Simulation summary

Compound & Case & Functional & Remark & Energy of the crystal that it was cut from relative to the bulk wurtzite (P63mc) phase [meV per cation] \\
\hline
(100) slab in vacuum with 8 cation layers cleaved from bulk rock-salt GaN (space group Fm-3m) & 2×2 in-plane cell, uptake of 2 H2O per face per 36 Å² & r²SCAN on r²SCAN+rVV10 geometries & not checked against measurements & 929.5 \\